Within HSE06, AsBGaP [R3m] is found to have an average volume per atom of 17 Å3/atom.

La3Ru2Zn4 [C2/m] was studied in PBEsol, where its bulk modulus K equals 68 GPa.

Within HSE06, Mg₂S₄SeZn₃ [Imm2] is found to have a computed minimum direct band gap of 3.387 eV.

Within HSE06+D3(BJ), Br₃CF [Pnma] (at 6 GPa) is found to have an average volume per atom of 20 Å3/atom.